| compound | system | functional | remark | initial-state O 1s binding-energy shift (relative to its element's mean in the defect-free film) [eV] | initial-state O 1s binding-energy shift (relative to the same atom without the defect) [eV] |
|---|---|---|---|---|---|
| amorphous InGaZnO4 | O atom (bonded to 3 In and 1 Zn; 2.82 Å from the defect) at an O vacancy (charge 0; the missing O was bonded to 1 In and 2 Zn; nearest metals Zn at 1.9 Å, In at 1.9 Å, Zn at 2.3 Å, Ga at 2.8 Å and Ga at 3.0 Å) | r²SCAN | not checked against measurements; a learned potential made the glass; with the core hole its sign may differ | -0.10 | 0.22 |